First-principles data

r2SCAN with half a core hole run on InGaZnO4 in a low-density amorphous state at 4.75 g/cm³, O atom (neighbours Ga at 1.83 Å (which has 4 O), Zn at 1.94 Å (4 O), In at 2.08 Å (4 O)), quenched, defect-free, sample ID 4, 1 eV broadening applied, energy calibrant: measured ZnO peak (remark: such values missed their lab check; a learned potential made the glass) finished: O K-edge onset energy (σ = 0.25 Mb) = 532.04 eV, E_centroid (O K-edge XAS, 528–548 eV) = 539.09 eV, O K-edge XANES peak energy (peak 1 of 3) = 536.0 eV, energy position of oxygen K-edge XANES peak 2 of 3 = 538.7 eV, energy of the 3rd of 3 absorption maxima at the oxygen K edge = 544.8 eV
ωB97M-V//ωB97X-D3(BJ) run on the gas-phase dissociative ionization e⁻ + LaHEt2 → LaEt2 + H⁺ + 2 e⁻ (remark: not checked against measurements) finished: 0 K thermochemical threshold energy = 16.57 eV